r2SCAN+rVV10 gives the short-circuited TaN(111)/Pca2_1-Hf₀.₅Zr₀.₅O₂(001)/TaN(111) heterostructure with each electrode terminated by its Ta plane (8 cation planes thick, ordered alloy, rock-salt TaN strained to fit the film, abrupt single-domain model, polarization counted from cubic fluorite, with 1/2 O added and 1/2 H added for each outermost cation at its top interface, polarized away from the top interface, at the interface that the polarization points away from) (remark: not checked against measurements; an electrode reconstructed) a number of contacts from film Hf to electrode Ta, normalized by interface area of 12.6 per nm², a shortest Hf(film)–Ta(electrode) distance of 3.20 Å, an average Hf(film)–Ta(electrode) contact distance of 3.58 Å, a number of contacts from film Zr to electrode Ta, normalized by interface area of 12.6 per nm², a shortest Zr(film)–Ta(electrode) distance of 3.23 Å and an average Zr(film)–Ta(electrode) contact distance of 3.61 Å.